Ag2SiSe3 in Cmc21 | HSE06 | computed smallest direct gap: 1.79 eV
Ga4SbAs3 in P-43m | r²SCAN+rVV10 | κ_lat along the a axis at 300 K from the phonon Boltzmann equation in r2SCAN: 28.70 W m-1 K-1 | r2SCAN lattice thermal conductivity κL in the b direction at 300 K from the phonon Boltzmann equation: 28.70 W m-1 K-1 | r2SCAN BTE lattice thermal conductivity along c at 300 K: 28.70 W m-1 K-1 | phonon mean free path at 50% cumulative lattice thermal conductivity at 300 K (BTE, r2SCAN): 240.0 nm | lattice contribution to the thermal conductivity at 300 K (directional average, single isotope per element, r2SCAN + BTE): 29.24 W m-1 K-1 | four-phonon contribution to the total scattering rate of heat-carrying phonons at 300 K (BTE, r2SCAN): 11.1 %
copper mercury gallium sulfide CuHg2GaS4 in I-4, (102) face | r²SCAN | surface energy σ: 0.39 J/m^2
potassium lithium niobium oxide K4LiNb5O15 in Pm | r²SCANh (remark: without LO-TO splitting) | highest phonon wavenumber at q = 0 (without LO–TO splitting): 930 cm^-1
Y5BSe4 in I4/m | phonons alone in r²SCAN, at 300 K | mean free path of conduction electrons at 300 K with the r2SCAN meta-GGA: 7.5 nm
Na2Er2B2SeO10 in P2_1/c, (010) face | r²SCAN (remark: 4f levels left out) | valence band maximum below the vacuum level: 5.56 eV
magnesium ruthenium oxide Mg3Ru2O9 in P-1 | r²SCAN | B0: 94 GPa
indium gallium telluride In3GaTe4 in I-42m, (100) face | r²SCAN | surface energy σ: 0.17 J/m^2
NiPdTeO6 in P4_2nm | r²SCAN+U | shear modulus of elasticity: 76 GPa | elastic modulus: 202 GPa
indium aluminum phosphide InAl3P4 in P-43m | an optimally tuned hybrid with spin-orbit coupling | computed bandgap: 2.58 eV
platinum indium selenide Pt2InSe3 in P-3m1 | r²SCAN+rVV10 | net spin moment: 0.00 μB per atom
CuPt2S4 in P2/m | BSE on r²SCAN | sulfur K-edge XANES linear dichroic signal: 0.20 Mb | BSE core-exciton binding energy of the first S K-edge peak: -0.2 eV
MgZnPtO4 in Imma | Boltzmann equation in r²SCAN | wave-like tunneling fraction of the lattice thermal conductivity at 300 K from the Boltzmann transport equation with r2SCAN: 0.79 % | lattice thermal conductivity anisotropy ratio κ_max/κ_min at 300 K (BTE, r2SCAN): 1.84 | r2SCAN BTE phonon thermal conductivity κph in the direction of poorest heat conduction at 300 K: 26.79 W m-1 K-1 | r2SCAN Boltzmann-equation mean phonon linewidth relative to frequency at 300 K: 0.82 % | direction-averaged lattice contribution to the thermal conductivity at 300 K from Boltzmann transport theory at the r2SCAN level: 34.94 W m-1 K-1 | r²SCAN κl,avg at T = 300 K and grain size d = 20 nm: 6.31 W m-1 K-1
lutetium yttrium oxide LuYO3 in P6_3/mmc | HSE06 | computed bandgap: 4.81 eV
copper indium aluminum telluride Cu2InAlTe4 in I-4 | r²SCAN | mass density: 5.61 g/cm^3 | signed distance to the hull of all other phases (positive above): 3 meV per atom | cohesion energy: 3.25 eV/atom
mullite-type Bi2Ga4O9 | r²SCAN | shear modulus of elasticity: 57 GPa | elastic modulus: 145 GPa
Ho-Pt compound Ho3Pt in Pnma | r²SCAN (remark: 4f moments left out; the magnetic order is undecided) | net spin moment: 0.11 μB per atom
Ti5Si3N in P6_3/mcm | r²SCAN | heat of formation: -1.10 eV/atom
Ho2Rh5B4 in Fmmm | r²SCAN+rVV10 | V/N: 13.3 Å^3/atom
Na25Bi3O18 in P-3 | r²SCAN+rVV10 | heat of formation: -1.33 eV/atom
Sc-Mg-Ag compound Sc3MgAg4 in P4/mmm, gap: HSE06 | Meep, on PBEsol | mask-induced best-focus difference between two pitches: 10.1 nm | photomask dense-line image contrast: 93.3 %
strontium tungsten oxide Sr3W2O9 in C2/c | r²SCANh | V/N: 12.8 Å^3/atom
scandium palladium aluminum silicide Sc3PdAl3Si2 in P-62m | anisotropic Eliashberg theory in r²SCAN | r2SCAN superconducting critical temperature from the anisotropic Eliashberg equations with any spin–orbit coupling (SOC) correction applied: 0.8 K
MoGeSi in P4/nmm | r²SCAN | lowest principal resistivity ρ_min at 300 K (phonon scattering only): 16.10 uOhm cm | electrical resistivity anisotropy ratio (max/min): 1.41 | phonon contribution to the resistivity at 77 K (Ziman formula, r2SCAN meta-GGA): 1.67 uOhm cm | phonon-limited (1/ρ)(dρ/dT) at T = 300 K from r2SCAN: 0.412 % per K | r2SCAN Drude scattering time τ at 300 K: 50.9 fs | unscreened plasma frequency ωp from the r²SCAN functional: 2.19 eV